First-principles data

Q: What does r²SCAN+U give for MgV<sub>3</sub>O<sub>8</sub> (P2<sub>1</sub>/c)?
A: The density is 3.40 g cm⁻³ and the energy relative to competing phases is 3 meV/atom.
As measured, MgV3O8 (orthorhombic) has a density of 3.39 g/cm³.